DFT results

zinc-doped TiO2 anatase (1 Zn in place of titanium and 1 vacant oxygen site in 16 formula units), most stable arrangement identified, cell fully relaxed at 0 GPa
functional: LDA
remark: the same calculation in r2SCAN+rVV10 missed its lab check; these methods wrongly put other TiO2 phases below rutile
total energy with respect to the rutile phase: 5.5 meV per formula unit